| Crystal | Symmetry | Method | Result |
|---|---|---|---|
| Cs2MnVS4 | Fddd, #70 | r2SCAN+rVV10 | conduction-band effective mass along a 0.99 m_0; electron mass parallel to the b-axis 7.9 m_0; electron effective mass along [001] 26 m_0 |
| Bi2Sn5S8 | P-3m1 | r2SCAN+rVV10 | crystallographic density D_x 5.65 g/cm^3 |